[DFT-r2SCAN] BaSn2 (space group P-3m1, No. 164): crystallographic density D_x = 5.74 g/cm3, energy relative to competing phases = -50 meV/atom, density of states at the Fermi level = 0.04 per eV per atom
[r2SCAN+U] Sr2MnMoO6 (space group P21/c): crystallographic density D_x = 5.46 g/cm3, energy relative to competing phases = -14 meV/atom [experimental value: Sr2MnMoO6 ((NH4)3FeF6 type, Fm-3m): density = 5.516 g/cm³ (X-ray density)]
[r2SCAN+rVV10] Cs3OI (space group P63/mmc, No. 194): crystallographic density D_x = 4.62 g/cm3, energy relative to competing phases = -63 meV/atom, cohesive energy E_c = 2.83 eV atom⁻¹
[DFT-r2SCAN] Ca3Pt4Ge4 (space group Immm, No. 71): crystallographic density D_x = 8.86 g/cm3, energy relative to competing phases = 15 meV/atom, cohesive energy E_c = 4.95 eV atom⁻¹, density of states at the Fermi level = 0.40 per eV per atom
[r2SCAN+rVV10] La3N2Cl3 (space group Cmcm, No. 63): crystallographic density D_x = 5.13 g/cm3, energy relative to competing phases = 39 meV/atom, cohesive energy E_c = 5.58 eV atom⁻¹
[DFT-r2SCAN] lithium zinc thiophosphate (LiZnPS4) (space group I-4, No. 82): crystallographic density D_x = 2.57 g/cm3, cohesive energy E_c = 3.40 eV atom⁻¹
[DFT-r2SCAN] ScTi2N3 (space group P-3m1): crystallographic density D_x = 5.05 g/cm3, energy relative to competing phases = 0 meV/atom, cohesive energy E_c = 6.65 eV atom⁻¹, density of states at the Fermi level = 0.32 per eV per atom
[DFT-r2SCAN] Zr8Ru3Zn (space group P422): crystallographic density D_x = 7.52 g/cm3, energy relative to competing phases = 90 meV/atom, cohesive energy E_c = 5.81 eV atom⁻¹, density of states at the Fermi level = 0.99 per eV per atom
[r2SCAN+rVV10] AgIn3Sb2Te2 (space group P-4m2, No. 115): crystallographic density D_x = 5.79 g/cm3, energy relative to competing phases = 12 meV/atom, cohesive energy E_c = 2.97 eV atom⁻¹
[DFT-r2SCAN] TiIrZn (space group Pnma, No. 62): crystallographic density D_x = 11.47 g/cm3, energy relative to competing phases = 87 meV/atom, cohesive energy E_c = 5.05 eV atom⁻¹, density of states at the Fermi level = 0.52 per eV per atom
[r2SCAN+rVV10] Al2GeTe (space group I-42d, No. 122): crystallographic density D_x = 3.98 g/cm3, energy relative to competing phases = -1 meV/atom, cohesive energy E_c = 3.76 eV atom⁻¹
[DFT-r2SCAN] Ba2In7 (space group P-3m1, No. 164): crystallographic density D_x = 6.63 g/cm3, cohesive energy E_c = 2.81 eV atom⁻¹, density of states at the Fermi level = 0.459 per eV per atom
[DFT-r2SCAN] Zr5PS4 (space group Immm, No. 71): crystallographic density D_x = 5.60 g/cm3, energy relative to competing phases = 207 meV/atom, cohesive energy E_c = 5.96 eV atom⁻¹, density of states at the Fermi level = 0.49 per eV per atom
[DFT-r2SCAN] perovskite RbUO3: crystallographic density D_x = 7.59 g/cm3, energy relative to competing phases = -62 meV/atom, cohesive energy E_c = 6.13 eV atom⁻¹
[r2SCAN+rVV10] zinc-blende gallium monoarsenide (space group F-43m, No. 216): crystallographic density D_x = 5.34 g/cm3, energy relative to competing phases = -441 meV/atom, cohesive energy E_c = 3.49 eV atom⁻¹ [experimental value: density = 5.32 g/cm³ (semi-insulating), cohesive energy = 3.26 eV per atom]
[DFT-r2SCAN] TiAl2Si (space group I4/mmm, No. 139): crystallographic density D_x = 3.64 g/cm3, energy relative to competing phases = 28 meV/atom, cohesive energy E_c = 4.54 eV atom⁻¹, density of states at the Fermi level = 0.45 per eV per atom
[optB86b-vdW] Ge3Se4 (space group C2/m, No. 12): crystallographic density D_x = 5.51 g/cm3, energy relative to competing phases = 46 meV/atom, density of states at the Fermi level = 0.35 per eV per atom
[DFT-r2SCAN] ZrSi2O6 (space group C2/c): crystallographic density D_x = 3.50 g/cm3, energy relative to competing phases = 58 meV/atom, cohesive energy E_c = 6.77 eV atom⁻¹
[DFT-r2SCAN] YTi4N6 (space group Cmcm, No. 63): crystallographic density D_x = 5.24 g/cm3, energy relative to competing phases = -27 meV/atom, cohesive energy E_c = 6.52 eV atom⁻¹, density of states at the Fermi level = 0.16 per eV per atom
[DFT-r2SCAN] Li3BiZn2O6 (space group C2/m, No. 12): crystallographic density D_x = 6.29 g/cm3, energy relative to competing phases = 18 meV/atom, cohesive energy E_c = 3.89 eV atom⁻¹
[DFT-r2SCAN] yttrium orthoborate (YBO3) (space group R-3c, No. 167): crystallographic density D_x = 4.13 g/cm3, cohesive energy E_c = 7.11 eV atom⁻¹
[r2SCAN+rVV10] GeSbSe (space group C2/m, No. 12): crystallographic density D_x = 5.34 g/cm3, energy relative to competing phases = 66 meV/atom, cohesive energy E_c = 3.28 eV atom⁻¹
[r2SCAN+rVV10] AlO(OH) (space group Cmc21): crystallographic density D_x = 3.14 g/cm3, energy relative to competing phases = 14 meV/atom, cohesive energy E_c = 5.48 eV atom⁻¹ [experimental value: AlO(OH) (diaspore, Pnma): density = 3.4 g/cm³ (specific gravity)]
[r2SCAN+rVV10] Hf2ZrGeO8 (space group I-42m, No. 121): crystallographic density D_x = 8.32 g/cm3, energy relative to competing phases = 9 meV/atom, cohesive energy E_c = 7.21 eV atom⁻¹